First-principles data

Task: estimate the rev-vdW-DF2//r²SCAN+rVV10 result for GeF4 adsorbed on the α-cristobalite SiO2 (101) surface (4.9 single silanols nm⁻²) (molecular adsorbate, areal density 0.61 nm⁻²) (remark: the same calculation in r2SCAN+rVV10 missed its lab check; at best metastable, as a reacted form is lower in r2SCAN+rVV10).
Answer: adsorption energy (negative if bound) -0.46 eV

Task: estimate the ωB97M-V//r²SCAN+rVV10 result for CH2 adsorbed on bare α-Al2O3(0001) (coverage 0.73 per nm², intact) (remark: not checked against measurements).
Answer: adsorption energy (negative if bound) -3.05 eV